[B3LYP-D4/C-PCM] first intermediate in the aqueous cleavage of the Si-Si bond of Si(OH)F-Si on an edge of a ten-atom cage cut from silicon and capped with H, as on a (100) face (a cluster model of silicon) by HF2⁻, 3 further explicit waters, etchant at 1 mol/L, associative path; at this point: adduct: length of the Si–Si bond to the leaving group = 2.357 Å